* a-Si7Sb60Te17S16 (at.%): r²SCAN+rVV10 (remark: a learned potential made the glass) density 5.304 g/cm³, Young's modulus of elasticity 25.6 GPa, mean coordination 2.83, mean nearest-neighbour bond distance 2.744 Å, ΔE_f -0.0494 eV atom⁻¹
* amorphous Hf30Nb27Ti23La20 oxide: r²SCAN with HSE06's shift (remark: a learned potential made the glass) calculated optical gap E_opt from Tauc extrapolation 4.35 eV, n at 633 nm 2.154
* a-H40C30Si20O10 (mass density 2.384 g cm⁻³): r2SCAN meta-GGA (remark: a learned potential made the glass) low-frequency dielectric constant 6.50
* a-Al2O3–SiO2–MgO (25.4 mol% Al2O3, 42 mol% SiO2, 32.6 mol% MgO): HSE06 hybrid DFT (remark: a learned potential made the glass) calculated band gap including tail states 5.24 eV
* Fe56Co20Ta8B16 amorphous alloy (at.%): r2SCAN meta-GGA (remark: a learned potential made the glass) density 8.836 g/cm³, mean coordination 12.2, mean nearest-neighbour bond distance 2.515 Å, ΔE_f 0.0259 eV atom⁻¹
* a-C60Si19N16B5 (mass density 3.125 g cm⁻³): r²SCAN+rVV10 (remark: a learned potential made the glass) Young's modulus of elasticity 390 GPa, mean coordination 3.56, mean nearest-neighbour bond distance 1.627 Å, ΔE_f 0.127 eV atom⁻¹, pressure (−Tr(σ)/3) 16 GPa
* a-Ge48Te14S38 (at.%): r²SCAN+rVV10 (remark: a learned potential made the glass) density 4.196 g/cm³, Young's modulus of elasticity 31.7 GPa, mean coordination 2.94, mean nearest-neighbour bond distance 2.451 Å, ΔE_f -0.116 eV atom⁻¹
* amorphous Zn51Ge29W20 oxide: r²SCAN with HSE06's shift (remark: a learned potential made the glass) calculated optical gap E_opt from Tauc extrapolation 4.19 eV, n at 633 nm 1.903
* a-As46Se54 (at.%): r²SCAN+rVV10 (remark: a learned potential made the glass) density 4.427 g/cm³, Young's modulus of elasticity 16.7 GPa, mean coordination 2.46, mean nearest-neighbour bond distance 2.435 Å, ΔE_f -0.0272 eV atom⁻¹
* amorphous Fe72B14Co14: r2SCAN meta-GGA (remark: a learned potential made the glass) density 7.584 g/cm³, mean coordination 12.3, mean nearest-neighbour bond distance 2.499 Å, ΔE_f 0.0539 eV atom⁻¹
* a-Ta2O5–TiO2–ZrO2 (33.3 mol% Ta2O5, 50.7 mol% TiO2, 16 mol% ZrO2): r²SCAN+rVV10 (remark: a learned potential made the glass) density 6.283 g/cm³, Young's modulus of elasticity 110 GPa, average cation coordination number 5.81, mean nearest-neighbour bond distance 1.979 Å, ΔE_f -3.18 eV atom⁻¹
* amorphous As40Ge20Se40: HSE06 hybrid DFT (remark: a learned potential made the glass) calculated band gap (tail states excluded) 1.95 eV
* amorphous As24Si13Ge11.5Se51.5: r²SCAN+D3 (remark: a learned potential made the glass) formation energy E_f -0.175 eV atom⁻¹
* a-La2O3–TiO2 (66.7 mol% La2O3, 33.3 mol% TiO2): r2SCAN meta-GGA (remark: a learned potential made the glass) low-frequency dielectric constant 24.5
* a-SiO1.53N0.31: r2SCAN meta-GGA (remark: a learned potential made the glass) low-frequency dielectric constant 4.42
* a-Si14C30O6H50 (at.%, mass density 2.098 g cm⁻³): r²SCAN+rVV10 (remark: a learned potential made the glass) Young's modulus of elasticity 103 GPa, mean nearest-neighbour bond distance 1.746 Å, ΔE_f -0.271 eV atom⁻¹, pressure (−Tr(σ)/3) 10 GPa
* amorphous Si64Ca28Mg8 oxynitride with 26% N: r²SCAN+rVV10 (remark: a learned potential made the glass) density 2.764 g/cm³, Young's modulus of elasticity 97.6 GPa, average cation coordination number 4.62, mean nearest-neighbour bond distance 1.976 Å, ΔE_f -2.58 eV atom⁻¹
* amorphous Zr72Ti28 oxide: r²SCAN+rVV10 (remark: a learned potential made the glass) density 5.138 g/cm³, Young's modulus of elasticity 141 GPa, average cation coordination number 6.45, mean nearest-neighbour bond distance 2.093 Å, ΔE_f -3.57 eV atom⁻¹
* a-Nb2O5–Bi2O3 (58 mol% Nb2O5, 42 mol% Bi2O3): r²SCAN with HSE06's shift (remark: a learned potential made the glass) calculated optical gap E_opt from Tauc extrapolation 3.81 eV, n at 633 nm 2.284
* a-Si0.65Mg0.35O0.66N0.66: r²SCAN+rVV10 (remark: a learned potential made the glass) density 2.866 g/cm³, Young's modulus of elasticity 155 GPa, average cation coordination number 4.28, mean nearest-neighbour bond distance 1.851 Å, ΔE_f -2.02 eV atom⁻¹
* a-Ge11.5Si11As24Se53.5 (at.%): HSE06 hybrid DFT (remark: a learned potential made the glass) calculated band gap (tail states excluded) 2.30 eV
* a-Ge29As21Te42Se8 (at.%): r²SCAN with HSE06's shift (remark: a learned potential made the glass) n at 1550 nm 4.020
* a-Se50Te30Ge20: r2SCAN meta-GGA (remark: a learned potential made the glass) low-frequency dielectric constant 13.2
* a-As5Se25S70 (at.%): r²SCAN with HSE06's shift (remark: a learned potential made the glass) n at 1550 nm 2.241